LuMgHgAuS4 [No. 10] by HSEsol (remark: without LO-TO splitting) -> highest Γ-point phonon frequency 415 cm⁻¹